Q: What does rev-vdW-DF2 give for (CH3)3CNH2 on CH2CHCH2-precovered Ir(111) (2.9 CH2CHCH2/nm²) (1.03 nm² cell) (remark: this method missed its lab check on clean surfaces)?
A: The adsorption energy ΔE_ads (exothermic negative) is -1.14 eV and the adsorption energy relative to that on the clean surface (positive = destabilized) is 0.43 eV.